Task: estimate the GAM result for the neutral Co_Cl defect (site 1 of 2) in Sc7CoCl12 [#148] (40-atom supercell).
Answer: net spin magnetic moment per cell 0.000 Bohr magnetons and highest spin moment of any atom 0.761 Bohr magnetons

Q: What does DFT-PBEsol give for Cu substituting for Ge in Mg2GeO4 [Fd-3m] (25% Cu)?
A: The net spin magnetic moment per cell is 3 Bohr magnetons and the highest spin moment of any atom is 1.012 Bohr magnetons.

Q: What does HSEsol give for a neutral In interstitial in RaIn2P2 [P63/mmc] (30-atom cell) (remark: doubtful)?
A: The net spin magnetic moment per cell is 0.500 Bohr magnetons and the highest spin moment of any atom is 0.016 Bohr magnetons.

Q: What does DFT-HSE06 give for the P_N defect in FeCo2InN [#123] (substituted fraction x = 1/6)?
A: The net spin magnetic moment per cell is 26.67 Bohr magnetons and the highest spin moment of any atom is 2.519 Bohr magnetons.

Q: What does r²SCAN+D4 give for a neutral Ca vacancy in Ba2SrCaO4 [P2/m] (32-atom cell)?
A: The net spin magnetic moment per cell is 2 Bohr magnetons and the highest spin moment of any atom is 0.416 Bohr magnetons.

Task: estimate the r²SCAN-L result for the Lu_W defect in 2H-WSe2 [#194] (substituted fraction x = 1/8) (remark: doubtful).
Answer: net spin magnetic moment per cell 0.187 Bohr magnetons and highest spin moment of any atom 0.036 Bohr magnetons

Task: estimate the DFT-PBEsol result for the Re_In defect in 3R-AgInO2 (substituted fraction x = 1/7) (remark: doubtful: the moment doesn't fit the electron count, so bands are partly filled on this k-mesh).
Answer: net spin magnetic moment per cell 2.96 Bohr magnetons and highest spin moment of any atom 1.578 Bohr magnetons

Q: What does rVV10 give for Mo substituting for In (site 2 of 2) in epsilon-InSe [P-6m2] (1 in 16) (remark: doubtful: the moment doesn't fit the electron count, so bands are partly filled on this k-mesh)?
A: The net spin magnetic moment per cell is 2.778 Bohr magnetons and the highest spin moment of any atom is 1.720 Bohr magnetons.

Q: What does DFT-PBEsol give for the P_O defect in tetragonal spinel GeCu2O4 (substituted fraction x = 1/16) (remark: doubtful: it relaxed to a cell whose proportions differ from the given one's by over 8%)?
A: The net spin magnetic moment per cell is 0.234 Bohr magnetons and the highest spin moment of any atom is 0.539 Bohr magnetons.

Task: estimate the r²SCAN+D3(BJ)-ATM result for the neutral V_In defect in InTeI [#12] (36-atom supercell).
Answer: net spin magnetic moment per cell 1 Bohr magnetons and highest spin moment of any atom 0.387 Bohr magnetons

Q: What does r²SCAN+D4 give for the Ga_Zn defect in ZnBr2 [#137] (substituted fraction x = 1/8)?
A: The net spin magnetic moment per cell is 1 Bohr magnetons and the highest spin moment of any atom is 0.326 Bohr magnetons.

Q: What does mBEEF give for the Fe_Mn defect in quadruple perovskite CaCu3Mn4O12 (25% Fe doping)?
A: The net spin magnetic moment per cell is 16 Bohr magnetons and the highest spin moment of any atom is 3.998 Bohr magnetons.

Task: estimate the DFT-PBEsol result for the In_Cd defect in Cs3CdCl5 [#140] (substituted fraction x = 1/4).
Answer: net spin magnetic moment per cell 1 Bohr magnetons and highest spin moment of any atom 0.279 Bohr magnetons

Q: What does DFT-PBEsol give for vanadium at the Cd position in rock-salt CdS (12.5% V doping)?
A: The net spin magnetic moment per cell is 2.906 Bohr magnetons and the highest spin moment of any atom is 2.428 Bohr magnetons.

Task: estimate the DFT-r2SCAN result for the Te_Bi defect in RbKAuBi [#40] (substituted fraction x = 1/8) (remark: doubtful).
Answer: net spin magnetic moment per cell 0.499 Bohr magnetons and highest spin moment of any atom 0.040 Bohr magnetons

Q: What does r²SCAN+rVV10 give for the Se_O defect (site 3 of 4) in Fe2Bi5O12 [#2] (substituted fraction x = 1/24) (remark: not the ground state)?
A: The net spin magnetic moment per cell is 14 Bohr magnetons.

Task: estimate the MS0 result for the neutral V_K defect in CsKAgSb [#40] (32-atom supercell) (remark: doubtful).
Answer: net spin magnetic moment per cell 1 Bohr magnetons

Q: What does WC give for the Cu_Mn defect in MgMnC2O6 [#148] (substituted fraction x = 1/4) (remark: doubtful: the moment doesn't fit the electron count, so bands are partly filled on this k-mesh)?
A: The net spin magnetic moment per cell is 14.67 Bohr magnetons and the highest spin moment of any atom is 4.117 Bohr magnetons.

Q: What does r²SCAN+rVV10 give for the neutral Cl_i defect in MgMnBi2S4Cl2 [#12] (30-atom supercell) (remark: not the ground state)?
A: The net spin magnetic moment per cell is 14 Bohr magnetons and the highest spin moment of any atom is 4.405 Bohr magnetons.

Task: estimate the optB88-vdW result for vanadium at the Hf position in HfCl2Br2 [#13] (substituted fraction x = 1/6).
Answer: net spin magnetic moment per cell 1 Bohr magnetons and highest spin moment of any atom 1.027 Bohr magnetons

Task: estimate the AM05 result for a neutral Cs vacancy (6-fold site) in Cs3NaMo2O8 [P-3m1] (28-atom cell).
Answer: net spin magnetic moment per cell 1 Bohr magnetons and highest spin moment of any atom 0.195 Bohr magnetons

Q: What does DFT-r2SCAN give for Mn substituting for Mg in MgZr6Al [P4/mmm] (1 in 4) (remark: doubtful)?
A: The net spin magnetic moment per cell is 3.789 Bohr magnetons.

Task: estimate the BEEF-vdW result for Na substituting for Sr (10-fold site) in Sr3TiO5 [I4/mcm] (1 in 12).
Answer: net spin magnetic moment per cell 1.002 Bohr magnetons and highest spin moment of any atom 0.192 Bohr magnetons

Task: estimate the PBEsol+U result for the neutral V_P defect in Sr2CuP2O8 [#12] (26-atom supercell) (remark: not the ground state).
Answer: net spin magnetic moment per cell 3 Bohr magnetons and highest spin moment of any atom 0.894 Bohr magnetons

Q: What does DFT-r2SCAN give for the N_O defect (site 2 of 2) in Y3VO6 [#148] (substituted fraction x = 1/24)?
A: The net spin magnetic moment per cell is 7 Bohr magnetons and the highest spin moment of any atom is 1.671 Bohr magnetons.

Q: What does DFT-r2SCAN give for the Mo_Ga defect in chalcopyrite CuGaTe2 [#122] (substituted fraction x = 1/10)?
A: The net spin magnetic moment per cell is 1 Bohr magnetons and the highest spin moment of any atom is 0.823 Bohr magnetons.

Task: estimate the DFT-r2SCAN result for the La_Hf defect (6-fold site) in Ca4Hf4O11 [#6] (substituted fraction x = 1/8).
Answer: net spin magnetic moment per cell 1 Bohr magnetons and highest spin moment of any atom 0.036 Bohr magnetons

Q: What does r²SCAN+rVV10 give for Ga substituting for Ni in inverse spinel NiFe2O4 [Imma] (1 in 4)?
A: The net spin magnetic moment per cell is 45 Bohr magnetons and the highest spin moment of any atom is 3.999 Bohr magnetons.

Q: What does GAM give for the Ni_Cd defect in chalcopyrite CdGeAs2 [#122] (substituted fraction x = 1/8) (remark: doubtful: the moment doesn't fit the electron count, so bands are partly filled on this k-mesh)?
A: The net spin magnetic moment per cell is 1.185 Bohr magnetons and the highest spin moment of any atom is 0.576 Bohr magnetons.

Task: estimate the N12 result for the neutral V_Na defect (site 2 of 2) in Na2LaYSe4 [#10] (32-atom supercell) (remark: doubtful: the moment doesn't fit the electron count, so bands are partly filled on this k-mesh).
Answer: net spin magnetic moment per cell 0.706 Bohr magnetons and highest spin moment of any atom 0.052 Bohr magnetons

Task: estimate the DFT-PBEsol result for the As_O defect in LaGaOS2 [#57] (substituted fraction x = 1/8).
Answer: net spin magnetic moment per cell 1 Bohr magnetons and highest spin moment of any atom 0.247 Bohr magnetons

Task: estimate the BEEF-vdW result for the Rb_Ba defect (12-fold site) in Ba3SrNb2O9 [#164] (substituted fraction x = 1/9).
Answer: net spin magnetic moment per cell 0.998 Bohr magnetons and highest spin moment of any atom 0.117 Bohr magnetons